Calculated properties

Q: What does HSE06 with spin-orbit coupling where it matters, at 300 K give for LuCuCdZnTe4 (R3m) (carriers: electrons)?
A: The HSE06 electron DOS mass is 1.83 m_0.

Q: What does HSE06 with spin-orbit coupling where it matters, at 300 K give for hexagonal diindium triselenide (P63mc) (carriers: both)?
A: The HSE06 electron DOS mass is 1.41 m_0 and the m*_DOS,h (HSE06) is 3.42 m_0.

Task: estimate the HSE06 with spin-orbit coupling where it matters, at 300 K result for tetragonal Pt2BeS3 (I-4m2) (carriers: both).
Answer: HSE06 electron DOS mass 0.70 m_0 and m*_DOS,h (HSE06) 2.03 m_0

Task: estimate the HSE06 with spin-orbit coupling where it matters, at 300 K result for monoclinic GaCd2F7 (P21/c).
Answer: HSE06 electron DOS mass 0.43 m_0

Task: estimate the HSE06 with spin-orbit coupling where it matters, at 300 K result for hexagonal BeLiP (P63mc).
Answer: HSE06 electron DOS mass 2.13 m_0

Q: What does HSE06 with spin-orbit coupling where it matters, at 300 K give for monoclinic ZrHfSe2S4 (Pm) (carriers: electrons)?
A: The HSE06 electron DOS mass is 1.48 m_0.

Q: What does HSE06 with spin-orbit coupling where it matters, at 300 K give for orthorhombic ScSbSe3 (Pnma) (carriers: electrons)?
A: The HSE06 electron DOS mass is 0.73 m_0.

Q: What does HSE give for Zn2SiO4 (I-42d)?
A: The HSE06 electron DOS mass is 0.37 m_0, the N_v*K* (electrons, HSE06) is 1, the smallest principal electron effective mass (HSE06) is 0.36 m_0, the maximum eigenvalue of the electron effective mass tensor at the HSE06 level is 0.39 m_0, the assured HSE06 conduction-band complexity factor is 1 and the assured electron density-of-states effective mass (HSE06) is 0.37 m_0.

Task: estimate the HSE06 with spin-orbit coupling where it matters, at 300 K result for tetragonal Cd3MgBa2As4 (P-4m2) (carriers: both).
Answer: HSE06 electron DOS mass 0.39 m_0 and m*_DOS,h (HSE06) 0.51 m_0

Task: estimate the HSE06 with spin-orbit coupling where it matters, at 300 K result for VIrGe (F-43m).
Answer: HSE06 electron DOS mass 1.58 m_0

Task: estimate the HSE06 with spin-orbit coupling where it matters, at 300 K result for Hf2TiS6 (C2/m) (carriers: electrons).
Answer: HSE06 electron DOS mass 1.63 m_0

Task: estimate the HSE06 with spin-orbit coupling where it matters, at 300 K result for monoclinic ZrThSe6 (Pm) (carriers: electrons).
Answer: HSE06 electron DOS mass 0.92 m_0

Q: What does HSE06 with spin-orbit coupling where it matters, at 300 K give for rhombohedral AlGeSi3Te (R-3m)?
A: The HSE06 electron DOS mass is 1.86 m_0.

Q: What does HSE06 with spin-orbit coupling where it matters, at 300 K give for trigonal YLi3P2 (P-3m1)?
A: The HSE06 electron DOS mass is 0.91 m_0.

Task: estimate the HSE06 with spin-orbit coupling where it matters, at 300 K result for BeGeP2 (I-42d).
Answer: HSE06 electron DOS mass 0.64 m_0

Task: estimate the HSE result for 2H-tin(IV) sulfide.
Answer: HSE06 electron DOS mass 1.74 m_0, N_v*K* (electrons, HSE06) 7.4, smallest principal electron effective mass (HSE06) 0.36 m_0, maximum eigenvalue of the electron effective mass tensor at the HSE06 level 1.00 m_0, assured HSE06 conduction-band complexity factor 7.4 and assured electron density-of-states effective mass (HSE06) 1.74 m_0